{"formula": "Y5Ni10Al2", "sg": "Imm2", "case": "compare: mixture", "xc": "DFT (LDA)", "theoretical Kohn–Sham gap in the local-density approximation (LDA) [eV]": 0.00}
{"formula": "CaMn2O4", "sg": "Fdd2", "case": "compare: structure", "xc": "DFT (LDA)", "theoretical Kohn–Sham gap in the local-density approximation (LDA) [eV]": 1.26}
{"formula": "NbPS", "sg": "Immm", "case": "compare: mixture", "xc": "DFT (LDA)", "theoretical Kohn–Sham gap in the local-density approximation (LDA) [eV]": 0.00, "experiment": "band gap 0 eV (a metal, no gap)"}
{"formula": "Pd2PtAl6 intermetallic", "sg": "P-3m1", "case": "compare: elements", "xc": "DFT (LDA)", "theoretical Kohn–Sham gap in the local-density approximation (LDA) [eV]": 0.00}
{"formula": "La3TiSb5 (lanthanum titanium antimonide)", "sg": "P6_3/mcm", "case": "compare: elements", "xc": "DFT (LDA)", "theoretical Kohn–Sham gap in the local-density approximation (LDA) [eV]": 0.00}
{"formula": "ZnGa2GeAs4", "sg": "I-4", "case": "compare: mixture", "xc": "DFT (LDA)", "theoretical Kohn–Sham gap in the local-density approximation (LDA) [eV]": 0.10}
{"formula": "Ti4Fe5Sb4 (titanium iron antimonide)", "sg": "P-43m", "case": "compare: mixture", "xc": "DFT (LDA)", "theoretical Kohn–Sham gap in the local-density approximation (LDA) [eV]": 0.00}
{"formula": "FeSi-type OsSi", "sg": "P213", "case": "compare: mixture", "xc": "DFT (LDA)", "theoretical Kohn–Sham gap in the local-density approximation (LDA) [eV]": 0.48, "experiment": "band gap 0.34 eV (direct)"}